Computed values

[DFT-PBEsol] monoclinic potassium gold chloride (KAuCl₄) (space group P2₁/c): electron effective mass m* = 0.84 m_e
[DFT-PBEsol] rhombohedral Sn₃Ge₂SiN₈ (space group R3m), under uniaxial strain of +0.5% in the [11̄00] direction: electron effective mass m* = 0.20 m_e
[r²SCAN+rVV10] monoclinic C₃H₅AuClN (space group P2₁/m) (remark: doubtful): electron effective mass m* = 2.43 m_e
[DFT-PBEsol] monoclinic magnesium zinc oxide (MgZnO₂) (space group C2/m): electron effective mass m* = 0.27 m_e
[DFT-r2SCAN] rhombohedral Ag₃AsO₃ (space group R3c), -0.75% biaxial strain parallel to (0001): electron effective mass m* = 0.96 m_e
[DFT-HSE06] chalcopyrite CuGaTe₂ (space group I4̄2d), under uniaxial strain of -0.5% in the [110] direction: electron effective mass m* = 0.10 m_e
[WC] monoclinic strontium tungsten sulfide (Sr₃WS₆) (space group C2/m): electron effective mass m* = 0.39 m_e
[AM05] KScTe2 (space group R-3m): electron effective mass m* = 0.62 m_e
[TASK] monoclinic sodium tin chloride (NaSnCl₃) (space group Cm): electron effective mass m* = 0.94 m_e
[HLE17] monoclinic cesium aluminum sulfide (CsAlS₂) (space group C2/c), under uniaxial strain of -2.25% in the [010] direction: electron effective mass m* = 0.40 m_e
[rev-vdW-DF2] monoclinic strontium bismuth oxide (SrBi₂O₄) (space group C2/m), external pressure of 3 GPa: electron effective mass m* = 0.45 m_e
[rev-vdW-DF2] orthorhombic NaS₂TaO₇ (space group Cmcm) (remark: doubtful): electron effective mass m* = 2.46 m_e
[DFT-HSE06] Tl2GeBr3Cl2I (space group Cm): electron effective mass m* = 0.46 m_e
[DFT-r2SCAN] tetragonal copper bismuth aluminum selenide (Cu₂BiAlSe₄) (space group I4̄2m): electron effective mass m* = 0.66 m_e
[PBEsol+D3(BJ)] monoclinic Ba₂SiO₄ (space group P2₁/m), -2.4% biaxial strain parallel to (100): electron effective mass m* = 0.45 m_e
[DFT (LDA)] Li2YScS4 (space group P2/m) (remark: doubtful): electron effective mass m* = 0.48 m_e